Computed values

When a neutral Co vacancy (site 4 of 4) in Ta3NbCo12 (space group Cmmm) (32-atom cell) is calculated with PBEsol, the density of states within about 0.4 eV of the Fermi energy is 1.143 states/eV per atom.

We ran PBEsol on neutral silver on the tin site (AgSn) (5-fold site) in tetragonal Ag4Ba2BiSn3 (space group P-4m2) (supercell size: 30 atoms) and found that its density of states within about 0.4 eV of the Fermi energy is 0.448 states/eV per atom.

We ran HSE06 on mercury incorporated on the gallium sublattice (HgGa) in tetragonal Al2Co3Ga (space group P4/mmm) (substituted fraction x = 1/4) and found that its density of states within about 0.4 eV of the Fermi energy is 0.181 states/eV per atom.

We ran r2SCAN-L on B2 MnNi and found that its density of states within about 0.4 eV of the Fermi energy is 0.633 states/eV per atom, its spin polarization around the Fermi energy is -48.84 % and its maximum local spin moment is 3.711 μ_B.

We ran PBEsol on neutral arsenic on the iron site (AsFe) in tetragonal As2FeZr (space group P4/nmm) (supercell size: 32 atoms) and found that its density of states within about 0.4 eV of the Fermi energy is 0.660 states/eV per atom.

We ran r2SCAN+SOC on nickel incorporated on the palladium sublattice (NiPd) in cubic PdSbTi6 (space group Pm-3) (substituted fraction x = 1/4) and found that its density of states within about 0.4 eV of the Fermi energy is 1.058 states/eV per atom.

When molybdenum incorporated on the niobium sublattice (Mo_Nb) in trigonal CInNbV (space group P-3m1) (substituted fraction x = 1/8) is calculated with r²SCAN (remark: doubtful: the average over energy may be far from the value at the Fermi level itself, and can even change the other way), the density of states within about 0.4 eV of the Fermi energy is 0.570 states/eV per atom.

When rhombohedral Co4Cu3HgS8 (space group R-3m) is calculated with PBEsol, the density of states within about 0.4 eV of the Fermi energy is 0.327 states/eV per atom and the enthalpy of mixing ΔH_mix from the R-3m end members HgCoS2 and CuCoS2 is 14.87 meV atom⁻¹.

When palladium incorporated on the indium sublattice (PdIn) in cubic InNb3 (space group Pm-3n) (substituted fraction x = 1/8) is calculated with MS1, the density of states within about 0.4 eV of the Fermi energy is 1.198 states/eV per atom.

When trigonal La3STe2 (space group P-3m1) is calculated with r²SCAN, the density of states within about 0.4 eV of the Fermi energy is 0.629 states/eV per atom.

When tetragonal CaPd12Sn3 (space group P4/mmm) is calculated with r2SCAN+SOC, the density of states within about 0.4 eV of the Fermi energy is 0.514 states/eV per atom.

When a neutral missing niobium atom (VNb) in orthorhombic Ge6Nb2Ti (space group C222) (supercell size: 36 atoms) is calculated with HSE06, the density of states within about 0.4 eV of the Fermi energy is 0.283 states/eV per atom.

We ran r2SCAN+rVV10 on a neutral Ni-on-Hf antisite in Hf2CoNi3Si4 (space group P-4m2) (40-atom cell) and found that its density of states within about 0.4 eV of the Fermi energy is 0.501 states/eV per atom, its spin polarization around the Fermi energy is 3.35 %, its total spin moment ms of the cell is 4.11 μ_B and its maximum local spin moment is 0.877 μ_B.

When a neutral Ti vacancy (next to 6 N) in TiMoCN (space group P-3m1) (32-atom cell) is calculated with OFR2, the density of states within about 0.4 eV of the Fermi energy is 0.412 states/eV per atom.

When neutral tantalum on the molybdenum site (TaMo) (next to 3 Mo, 2 Ta and 3 W) in monoclinic Mo4Ta4W3 (space group C2/m) (supercell size: 44 atoms) is calculated with r²SCAN, the density of states within about 0.4 eV of the Fermi energy is 0.547 states/eV per atom.

When gold incorporated on the tin sublattice (AuSn) in hexagonal Mn3Sn (substituted fraction x = 1/6) is calculated with HSE06, the density of states within about 0.4 eV of the Fermi energy is 0.438 states/eV per atom, the spin polarization around the Fermi energy is -47.39 %, the total spin moment ms of the cell is 74.7 μ_B and the maximum local spin moment is 4.262 μ_B.